Computed values

crystal  case  functional  remark  result
vapor-phase ligand metathesis of TiF4 with Si2H6 giving TiHF3 and SiH3SiH2F  -  transition-state theory with Eckart tunneling on ωB97M-V//ωB97X-D3(BJ)  not checked against measurements  log10(k_∞/k_coll) at 100 °C -19.6; log10(k_∞/k_coll) at 200 °C -16.4; log10(k_∞/k_coll) at 300 °C -14.3; log10(k_∞/k_coll) at 400 °C -12.8
β-Si3N4(0001) with 6.0 OH and 6.0 NH per nm²  reaction O-H* + MoOF4 → O-MoOF3* + HF, 1.50 nm² cell, gas at 10 Pa  transition-state theory on HSE06-D3(BJ)//r2SCAN+rVV10  r2SCAN+rVV10 missed its lab check on sticking probabilities; from a constrained structure, not a true saddle; the slab has a lower form; with estimated vibrations  log10 of the reactive uptake coefficient at 250 °C -5.7
gas-phase reaction MoO2Br2 + HOSiH2OSiH2OH → MoO(OSiH2OSiH2OH)(OH)Br2  second reactant: a molecular model of a pair of neighbouring silanols; surface modeled: silica  transition-state theory with Eckart tunneling on ωB97M-V//ωB97X-D3(BJ)  not checked against measurements; a proton relay through the neighboring OH wasn't searched, and can be far lower; another of the model's groups binds in the highest saddle, which may lie too low  log10(k_∞/k_coll) at 100 °C -12.6; log10(k_∞/k_coll) at 200 °C -11.6; log10(k_∞/k_coll) at 300 °C -10.9; log10(k_∞/k_coll) at 400 °C -10.3
amorphous SiO2 with 4.1 OH per nm²  reaction O-H* + Mo(NtBu)2(NMe2)2 → O-Mo(NtBu)2(NMe2)* + HNMe2 (Mo(NtBu)2(NMe2)2 = bis(tert-butylimido)bis(dimethylamido)molybdenum), 1.45 nm² cell, gas at 10 Pa  transition-state theory on HSE06-D3(BJ)//r2SCAN+rVV10  r2SCAN+rVV10 missed its lab check on sticking probabilities; an upper limit; no saddle was found; one patch of a glass that a learned potential made; the slab has a lower form  log10 of the reactive uptake coefficient at 250 °C 0.0
a-TiO2 with a surface OH coverage of 4.1 per nm²  reaction [C4H9S]* + Hf(NMe2)4 → NMe2* + [C4H9S]Hf(NMe2)3 (Hf(NMe2)4 = tetrakis(dimethylamido)hafnium) at a full inhibitor layer of butanethiol (bound by BuSH + OH* → C4H9S* + H2O; 2.7 per nm²), 1.46 nm² slab cell, gas phase at 10 Pa  transition-state theory on r2SCAN+rVV10  not checked against measurements; no saddle was found; one patch of a glass that a learned potential made; the products lie above the transition state; with estimated vibrations  log10 of the reactive uptake coefficient at 250 °C -1.8
Cu (111), bare  reaction Hf(NMe2)4 → C8H23HfN4* + H* (by C-H scission; Hf(NMe2)4 = tetrakis(dimethylamido)hafnium) at a full inhibitor layer of CF3COOH (bound by CF3COOH → C2O2F3* + ½ H2; 6.1 per nm²), 1.48 nm² slab cell, gas phase at 10 Pa  transition-state theory on r2SCAN+rVV10  not checked against measurements; a higher saddle may lie on the way; a surface atom is drawn up, over an unknown barrier; an unconfirmed saddle; the inhibitors move aside, over an unknown barrier; with estimated vibrations  log10 of the reactive uptake coefficient at 250 °C -31.8
bare (100) face of TiN  reaction [C6H13S]* + MoO2Cl2 → Cl* + [C6H13S]MoO2Cl at a full inhibitor layer of hexanethiol (bound by HexSH → C6H13S* + ½ H2; 5.6 per nm²), 1.78 nm² slab cell, gas phase at 10 Pa  transition-state theory on rev-vdW-DF2//r2SCAN+rVV10  not checked against measurements; from a constrained structure, not a true saddle; the top may be a constrained point on the way into the layer; with estimated vibrations  log10 of the reactive uptake coefficient at 400 °C -20.1
gas-phase formation of Nb(SiH3)Br4 and HBr from NbBr5 and SiH4 by silylation  -  transition-state theory with Eckart tunneling on ωB97M-V//ωB97X-D3(BJ)  not checked against measurements  log10(k_∞/k_coll) at 100 °C -19.5; log10(k_∞/k_coll) at 200 °C -16.2; log10(k_∞/k_coll) at 300 °C -14.0; log10(k_∞/k_coll) at 400 °C -12.4